First-principles data

surface reaction C2H5_ads → CH3_ads + CH2_ads on Al3Ta(110), Al termination / harmonic transition-state theory on RPBE//rev-vdW-DF2 / log₁₀ of the forward rate constant kf (s⁻¹) at 200 °C -8.6 / log₁₀ of the forward rate constant kf (s⁻¹) at 300 °C -4.9 / log₁₀ of the forward rate constant kf (s⁻¹) at 400 °C -2.2 / lg(k_rev/s⁻¹) at 300 °C, site-normalised, unit coverages -4.0
formation of cyclo[CH2CH2CH2CHCH]* and H* from cyclo[CH2CH2CH2CH2CH]* on the Si termination of PtSi(011) (lattice constants b < a < c) / harmonic transition-state theory on optB88-vdW//rev-vdW-DF2 (remark: the same calculation in rev-vdW-DF2 missed its lab check on barriers) / log₁₀ of the forward rate constant kf (s⁻¹) at 200 °C 1.3 / log₁₀ of the forward rate constant kf (s⁻¹) at 300 °C 3.3 / log₁₀ of the forward rate constant kf (s⁻¹) at 400 °C 4.8 / lg(k_rev/s⁻¹) at 300 °C, site-normalised, unit coverages 1.4
reaction Ru(EtCp)(dmpd)* + H* → Ru(EtCp)* + Hdmpd* on Ru(10-11), Hdmpd: 2,4-dimethyl-1,3-pentadiene, dmpd: 2,4-dimethylpentadienyl / harmonic transition-state theory on r²SCAN+rVV10//rev-vdW-DF2 (remark: the same calculation in rev-vdW-DF2 missed its lab check on barriers; the path may rise further; only an estimate, as no saddle converged) / log10 of the forward rate constant in s⁻¹ at 200 °C, per site at unit coverages 4.0 / log10 of the forward rate constant in s⁻¹ at 300 °C, per site at unit coverages 5.5 / log10 of the forward rate constant in s⁻¹ at 400 °C, per site at unit coverages 6.6 / lg(k_rev/s⁻¹) at 300 °C, site-normalised, unit coverages -19.3
ring-opening step cyclo[CCHCHCHCH]* -> CHCHCHCHC* on the Rh(111) surface / harmonic transition-state theory on r²SCAN+rVV10//rev-vdW-DF2 (remark: the same calculation in rev-vdW-DF2 missed its lab check on barriers; the slab's lower magnetic state isn't used) / log₁₀ of the forward rate constant kf (s⁻¹) at 200 °C 4.1 / log₁₀ of the forward rate constant kf (s⁻¹) at 300 °C 5.6 / log₁₀ of the forward rate constant kf (s⁻¹) at 400 °C 6.7 / base-10 logarithm of the reverse reaction rate constant in s⁻¹ at 300 °C -0.1